Simulation summary

| Formula | Space group | Case | Theory | Remark | Result |
|---|---|---|---|---|---|
| ZnAlAsS | #160 | XPS Al 2p3/2 signal | HSE06 | - | binding energy relative to the valence band maximum 72.59 eV |
| Ag$_2$CoCr$_2$S$_6$ | #12 | T/K = 300 | r2SCAN | metallic, and in good metals electrons carry most of the heat; the lattice part leaves out scattering by electrons, so may be too high | lattice heat conductivity 7.3 W/m-K; κ$_{lat}$ without phonon-isotope scattering 7.4 W/m-K; lattice thermal conductivity at a grain size of 100 nm 4.7 W/m-K; phonon thermal diffusivity 3.9 mm²/s; isochoric heat capacity Cv 1.90 MJ/(m³ K); anharmonic linewidth/frequency (heat-capacity-weighted, %) 2.7 |
| In2SiO5 | Pnnm | - | r2SCAN | without LO-TO splitting | highest optical phonon frequency at Γ 995 1/cm |
| PdPtF6 | R-3 | - | r2SCAN | - | ω$_{max}$ 612 1/cm; maximum longitudinal phonon frequency at the Gamma point 610 1/cm; DOS-weighted average phonon frequency ω$_{av}$ 293 1/cm; Debye temperature θ$_D$ from the average phonon frequency 562 K; width of the largest phonon bandgap 185 1/cm; E$_{ZPE}$ 54.5 meV/atom |
| MnSn$_4$Te$_5$ | #79 | T/K = 300 | r2SCAN+rVV10 | - | lattice thermal conductivity along the a axis 1.1 W/m-K; lattice thermal conductivity along [010] 1.1 W/m-K; lattice thermal conductivity along the c axis 1.3 W/m-K |
| BaS$_3$ | #113 | - | r2SCAN + spin-orbit coupling | - | σ$_{aa}$/τ at zero doping and T = 900 K 0.00021 ×10¹⁸ per Ω m s; c-axis electrical conductivity per relaxation time σ/τ of the undoped material at 900 K 0.00011 ×10¹⁸ per Ω m s |
| BaCuScTeSe$_2$ | #63 | - | r2SCAN+rVV10 | without LO-TO splitting | highest optical phonon frequency at Γ 247 1/cm |
| CdZn3Te4 | P-43m | - | HSE06 + spin-orbit coupling | - | n$_i$(900 K) 3.4e+14 cm⁻³ |
| BaMn$_2$Ge$_2$ | #139 | - | PBEsol | - | spin-resolved plasma frequency ω$_p$ (each spin) 1.3 eV; Fermi-level DOS for each spin direction 0.19 per eV per atom; λ$_{ep}$ in each spin channel 0.23; transport EPC parameter in each spin channel 0.23 |
| double perovskite Ba$_2$InSbO$_6$ | - | holes | r2SCAN + spin-orbit coupling | - | thermopower S with 1e+18 carriers/cm³ at room temperature 738 μV K⁻¹; thermopower S with 1e+19 carriers/cm³ at room temperature 539 μV K⁻¹; thermopower S with 1e+20 carriers/cm³ at room temperature 343 μV K⁻¹; thermopower S with 1e+21 carriers/cm³ at room temperature 156 μV K⁻¹ |
| GaAl2N3 | Cc | at 600 K | r2SCAN | - | phonon frequency below which 50% of the heat is carried for a grain size of 100 nm 146 1/cm; phonon frequency below which 90% of the heat is carried for a grain size of 100 nm 371 1/cm |
| CaBiCuS$_3$ | #11 | - | r2SCAN + spin-orbit coupling | The undoped crystal's own electrons and holes change the coefficient by 10 μV/K or more up to 10¹⁹ per cm³ at 600 K and up to 10²⁰ at 900 K, and the second set's often at heavier doping and lower temperature too. Those values, of which some even have their sign reversed, hang on the gap, and on giving electrons and holes the same relaxation time. r2SCAN usually makes a gap too narrow. HSE06 gives these bands a gap of 1.22 eV | intrinsic conductivity normalised by the relaxation time τ at room temperature 7.7e-05 ×10¹⁸ per Ω m s; intrinsic conductivity normalised by the relaxation time τ at 600 K 0.042 ×10¹⁸ per Ω m s; intrinsic conductivity normalised by the relaxation time τ at 900 K 0.36 ×10¹⁸ per Ω m s |
| Sr$_2$ZnAs$_2$ | #36 | holes | r2SCAN + spin-orbit coupling | The undoped crystal's own electrons and holes change the coefficient by 10 μV/K or more up to 10¹⁸ per cm³ at 900 K, and the second set's often at heavier doping and lower temperature too. Those values hang on the gap, and on giving electrons and holes the same relaxation time. r2SCAN usually makes a gap too narrow. HSE06 gives these bands a gap of 1.12 eV | thermopower S with 1e+18 carriers/cm³ at 900 K 541 μV K⁻¹; thermopower S with 1e+19 carriers/cm³ at 900 K 405 μV K⁻¹; thermopower S with 1e+20 carriers/cm³ at 900 K 225 μV K⁻¹; thermopower S with 1e+21 carriers/cm³ at 900 K 96 μV K⁻¹ |
| K$_2$FeF$_5$ | #62 | - | r2SCAN+U and HSE06 | - | static ε$_r$ 7.7 |
| Dy$_4$NiGa$_{12}$ | #229 | - | r2SCAN | - | plasma frequency 3.4 eV; square root of the mean-square Fermi velocity 0.66 ×10⁶ m/s; N(E$_F$) for both spins 0.18 per eV per atom; λ$_{ep}$ 0.25; electron–phonon transport coupling constant λ$_{tr}$ 0.25; λ$_{tr}$-weighted median phonon energy 14 meV |
| MgSnAsP | I212121 | - | r2SCAN+rVV10 and r2SCAN | - | electron Fröhlich parameter α$_e$ 0.170; electron-polaron binding energy E$_b$ 6.5 meV; electron-polaron mass m$_{pol}$ 0.13 mₑ; hole polaron coupling constant (Froehlich alpha) 0.333; h⁺ polaron binding energy 13 meV; averaged LO-phonon energy E$_{LO}$ 38 meV |
| LiTlO$_2$ | #141 | - | HSE06 | - | electronic dielectric constant 5.30; refractive index 2.30; optical birefringence 0.097; sub-bandgap reflectance 0.155; electronic dipole polarizability 6.72 Å³ per formula unit |
| mullite-type Bi$_2$Fe$_4$O$_9$ | - | - | r2SCAN+U | - | phonon contribution to the Helmholtz free energy (T = 50 K) 61 meV/atom; phonon contribution to the Helmholtz free energy (T = 100 K) 59 meV/atom; phonon contribution to the Helmholtz free energy (T = 200 K) 48 meV/atom; phonon contribution to the Helmholtz free energy (T = 298 K) 29 meV/atom; phonon contribution to the Helmholtz free energy (T = 600 K) -65 meV/atom; phonon contribution to the Helmholtz free energy (T = 1000 K) -247 meV/atom |
| BaLaCuTeSe$_2$ | #63 | electrons in the conduction band | HSE06 + spin-orbit coupling | - | thermopower S with 1e+18 carriers/cm³ at room temperature -431 μV K⁻¹; thermopower S with 1e+19 carriers/cm³ at room temperature -237 μV K⁻¹; thermopower S with 1e+20 carriers/cm³ at room temperature -81 μV K⁻¹ |
| CsCa(N$_3$)$_3$·H$_2$O | #2 | holes | HSE06 + spin-orbit coupling | The holes are so heavy that they may hop rather than move in bands, which the calculation assumes | thermopower S with 1e+18 carriers/cm³ at 600 K 780 μV K⁻¹; thermopower S with 1e+19 carriers/cm³ at 600 K 581 μV K⁻¹; thermopower S with 1e+20 carriers/cm³ at 600 K 384 μV K⁻¹; thermopower S with 1e+21 carriers/cm³ at 600 K 190 μV K⁻¹ |
| Ag$_2$NiGeS$_4$ | #1 | - | r2SCAN | - | specific heat capacity at constant volume c$_V$ (T = 298 K) 0.383 J/g·K |
| Cu$_2$SiSeS$_2$ | #44 | T/K = 600 | r2SCAN | - | phonon frequency below which 50% of the heat is carried for a grain size of 100 nm 46 1/cm; phonon frequency below which 90% of the heat is carried for a grain size of 100 nm 284 1/cm |
| BaLaCuSe$_2$S | #63 | - | r2SCAN+rVV10 | - | S rms displacement from equilibrium along a, ⟨u_a²⟩^(1/2), at 298 K 0.095 Å; rms displacement of S along the b axis at 298 K 0.099 Å; root mean square atomic displacement (S, ∥ c, 298 K) 0.082 Å |
| ZrVO4F | C2/m | electrons | r2SCAN + spin-orbit coupling | - | thermopower S with 1e+18 carriers/cm³ at 900 K -716 μV K⁻¹; thermopower S with 1e+19 carriers/cm³ at 900 K -518 μV K⁻¹; thermopower S with 1e+20 carriers/cm³ at 900 K -322 μV K⁻¹; thermopower S with 1e+21 carriers/cm³ at 900 K -142 μV K⁻¹ |
| FeTi$_2$O$_5$ | #15 | T/K = 600 | r2SCAN+U | - | lattice heat conductivity 3.5 W/m-K; κ$_{lat}$ without phonon-isotope scattering 3.5 W/m-K; lattice thermal conductivity at a grain size of 100 nm 3.1 W/m-K; phonon thermal diffusivity 0.98 mm²/s; isochoric heat capacity Cv 3.55 MJ/(m³ K); anharmonic linewidth/frequency (heat-capacity-weighted, %) 6.8 |
| BiInSe$_3$ | #36 | - | HSE06 + spin-orbit coupling | - | σ$_{aa}$/τ at zero doping and T = 600 K 8.2e-05 ×10¹⁸ per Ω m s; σ$_{aa}$/τ at zero doping and T = 900 K 0.0078 ×10¹⁸ per Ω m s; σ$_{bb}$/τ at zero doping and T = 600 K 3.9e-05 ×10¹⁸ per Ω m s; σ$_{bb}$/τ at zero doping and T = 900 K 0.0029 ×10¹⁸ per Ω m s; c-axis electrical conductivity per relaxation time σ/τ of the undoped material at 600 K 4.2e-05 ×10¹⁸ per Ω m s; c-axis electrical conductivity per relaxation time σ/τ of the undoped material at 900 K 0.0037 ×10¹⁸ per Ω m s |
| MgGa$_2$Se$_2$S$_2$ | #166 | - | r2SCAN+rVV10 | - | root mean square atomic displacement (Mg, ∥ c, 298 K) 0.121 Å; rms thermal displacement of Mg atoms normal to the c axis at 298 K 0.108 Å; root mean square atomic displacement (Ga, ∥ c, 298 K) 0.103 Å; rms thermal displacement of Ga atoms normal to the c axis at 298 K 0.098 Å; root mean square atomic displacement (Se, ∥ c, 298 K) 0.103 Å; rms thermal displacement of Se atoms normal to the c axis at 298 K 0.092 Å |
| Sr$_5$Br$_8$Cl$_2$ | #85 | - | r2SCAN+rVV10 | - | phonon contribution to the Helmholtz free energy (T = 50 K) 19 meV/atom; phonon contribution to the Helmholtz free energy (T = 100 K) 12 meV/atom; phonon contribution to the Helmholtz free energy (T = 200 K) -16 meV/atom; phonon contribution to the Helmholtz free energy (T = 298 K) -56 meV/atom; phonon contribution to the Helmholtz free energy (T = 600 K) -223 meV/atom; phonon contribution to the Helmholtz free energy (T = 1000 K) -504 meV/atom |
| Ba$_2$ScGaS$_5$ | #36 | T/K = 300 | r2SCAN+rVV10 | - | median phonon group velocity (heat-carrying modes, minimum-κ direction) 1.7 km/s; κ-weighted median phonon lifetime for transport along the least conductive direction 25 ps |
| α-NaOH | Cmcm | holes | HSE06 + spin-orbit coupling | - | thermopower S with 1e+18 carriers/cm³ at room temperature 712 μV K⁻¹; thermopower S with 1e+19 carriers/cm³ at room temperature 514 μV K⁻¹; thermopower S with 1e+20 carriers/cm³ at room temperature 320 μV K⁻¹; thermopower S with 1e+21 carriers/cm³ at room temperature 154 μV K⁻¹ |
| SrSnSiS$_4$ | #11 | holes | r2SCAN + spin-orbit coupling | - | thermopower S with 1e+18 carriers/cm³ at 900 K 745 μV K⁻¹; thermopower S with 1e+19 carriers/cm³ at 900 K 547 μV K⁻¹; thermopower S with 1e+20 carriers/cm³ at 900 K 351 μV K⁻¹; thermopower S with 1e+21 carriers/cm³ at 900 K 169 μV K⁻¹ |
| AgCo(SeO4)2 | C2/m | - | r2SCAN+U and HSE06 | - | max. polar LO freq. 918 1/cm |